DFT results

Compound  Theory  d_min(C–Mo), adsorbate C to surface Mo [Å]  d_min(O–Mo), adsorbate O to surface Mo [Å]  max. C-C bond length (adsorbate) [Å]  C–O bond distance in the adsorbate [Å]
Mo(110) with adsorbed CH2C(O)CHCCH  rev-vdW-DF2  2.14  2.10  1.45  1.38